Calculated properties

## Gd2CN2O2 [P-3m1], +1.5% biaxial strain in the (0001) plane
DD-RSH-CAM results
magnetic moment per atom: 2.00 μB/atom

## Zn2SbTi3O8 [R-3m, #166]
PET-OMat-S (machine-learned potential) results
remark: without LO-TO splitting
maximum zone-center phonon frequency (no LO-TO splitting): 562 cm-1

## InFe [P6/mmm, #191], moments aligned ↑↑↓
PBEsol results
magnetic moment per atom: 0.32 μB/atom

## Sn3NiAg2La3 [P-62m, #189]
LDA results
calculated bandgap: 0.00 eV

## Pd6Ba2GeAs [R-3m, #166]
HSE12s+SOC results
density of states within about 0.2 eV of the Fermi energy: 0.369 states/eV per atom

## PtMoSe3Te [Pm]
HSE06 results
calculated bandgap: 0.00 eV

## MgGeH6 [R-3, #148]
SevenNet-l3i5 (machine-learned potential) results
average volume per atom: 10.5 Å³/atom

## Ca2RuIrO6 [C2/m]
WC results
magnetic moment per atom: 0.16 μB/atom

## CuTlO2 [P63/mmc, #194], +3% (0001) biaxial strain, out-of-plane dimension fixed
PBEsol results
remark: doubtful: the average over energy may be far from the value at the Fermi level itself, and can even change the other way
density of states within about 0.2 eV of the Fermi energy: 0.751 states/eV per atom

## GeSSe [I212121, #24]
r2SCAN results
average volume per atom: 26.2 Å³/atom

## Ca3Cu4In2 [C2/m]
r2SCAN results
density of states within about 0.2 eV of the Fermi energy: 0.554 states/eV per atom

## Ag5ScAs [P4/mmm, #123], +1% (001) biaxial strain
r2SCAN results
perpendicular strain ε⊥ along the (001) normal: -1.472 %